Calculated properties

TaW2Mo (#15) by PET-OMat-S (machine-learned potential) → V/N 16.5 Å3/atom
In4PAs3 (#160) by LAK → harmonic mean of the directional hole effective masses 0.131 m₀